[DFT (PBE)] TaVS5 (space group I4mm), at 2 GPa: ΔV/V0 = -3.744 %
[DFT (PBEsol)] Li2Ag2SeTe (space group P4mm) (remark: without LO-TO splitting): top zone-centre optical mode = 301 cm^-1
[r2SCAN meta-GGA] AuAlSbCl (space group R3m), under an applied pressure of 1.5 GPa: volume per atom = 23 Å³ per atom
[HSE06@PBE] TaNbO5 (space group Pmc2_1), uniaxial strain ∥ [010]: +1.5%: computed direct gap Eg,dir = 4.543 eV
[DFT (PBEsol)] Ta4Co6RhCu (space group Cm), under an applied pressure of 1.5 GPa: longest Ta–neighbour distance in the first coordination sphere = 2.952 angstrom, ΔV/V0 = -0.575 %
[rev-vdW-DF2] NbW3S8 (space group Pmm2): density ρ = 6.851 g cm⁻³, average distance from each atom to its closest neighbor = 2.422 angstrom, a = 3.210 angstrom, b-axis length = 12.22 angstrom, unit-cell parameter c = 5.565 angstrom, mean distance between the sulfur site and the 3 closest atoms = 2.429 angstrom
[DFT-LDA] TiNbN2 (space group P2/m): density of electronic states g(E) within roughly 0.4 eV on either side of the Fermi level = 0.417 states/eV per atom
[DFT (PBEsol)] B3As2Sb (space group P3m1): softest optical mode frequency at q = 0 (negative if unstable) = 97.56 cm^-1, average electronic part of the relative permittivity = 10.52, mean long-wavelength refractive index = 3.244
[DFT (PBE)] ScAlN2 (space group R-3m): computed band gap Eg = 0.8 eV
[mBJ] MgPb4S3Se2 (space group Cm), +1.5% shear strain between [001] and [010]: effective mass of electrons = 0.28 m0
[r²SCAN+rVV10] ordered Sn0.125Ge0.875Se (space group Cm), (001) in-plane biaxial strain of +0.8%: volume per atom = 24 Å³ per atom
[DFT (PBE)] PdNi3Ge2Si2 (space group Pm), under an applied pressure of 2.5 GPa: volume per atom = 14 Å³ per atom